1. missing O atom with added F near the SiO2/Si(001) interface (model 2), 0.8 Å from interface 1 on the Si side: r²SCAN (remark: one site in one model; shallow levels aren't counted; the passivant doesn't stay bonded at the defect) stable defect charge at E_F − E_V = 0, with E_V that of Si 1 e, equilibrium defect charge for the Fermi level at E_C of Si -1 e
2. an N vacancy with added F near the interface of Si2N2O on Si(001), 0.2 Å into the Si from interface 1: HSE06 (remark: one site in one model; shallow levels aren't counted) stable defect charge at E_F − E_V = 0, with E_V that of Si 2 e, equilibrium defect charge for the Fermi level at E_C of Si 0.00 e
3. a Si dangling bond (backed by two Si and one O) with Sb in place of the Si near the interface of Al2O3 on Si(001), 0.6 Å into the Si from interface 2, the lower (001) face of Si against Al2O3: TASK (remark: one site in one model; shallow levels aren't counted) stable defect charge at E_F − E_V = 0, with E_V that of Si -1 e, equilibrium defect charge for the Fermi level at E_C of Si -2 e
4. interstitial Cl near the interface of HfO2/SiO2 on Si(001) (model 2), 1.7 Å into the amorphous SiO2 from interface 4, the lower (001) face of Si against SiO2, bonded to 1 Si at charge +1, bonded to 1 Hf + 1 Si at charge -1: r²SCAN (remark: one site in one model; shallow levels aren't counted; its rebonding leaves an atom further out short of a bond; its depth differs with its charge) stable defect charge at E_F − E_V = 0, with E_V that of Si 1 e, equilibrium defect charge for the Fermi level at E_C of Si -1 e
5. N dangling bond (backed by two Si) near the interface of Si3N4 on Si(001), 0.6 Å from interface 1 on the Si side: r²SCAN (remark: one site in one model; shallow levels aren't counted) stable defect charge at E_F − E_V = 0, with E_V that of Si 0.00 e, equilibrium defect charge for the Fermi level at E_C of Si -1 e